First-principles data

Within PET-OMat-S (machine-learned potential), La2S2Te in P-3m1 is found to have a mean lattice thermal conductivity at 300 K of 3.487 W/(m K), a lattice thermal conductivity across the c axis at 300 K of 3.456 W/(m K), a lattice thermal conductivity along the c axis at 300 K of 3.547 W/(m K) and a mean lattice thermal conductivity at 300 K with a single isotope of each element of 3.522 W/(m K). Within r2SCAN, Al5N2P2Sb in R3m (+1.5% axial strain in the [11-20] direction) (remark: without LO-TO splitting) is found to have a highest zone-center phonon frequency of 724 cm-1.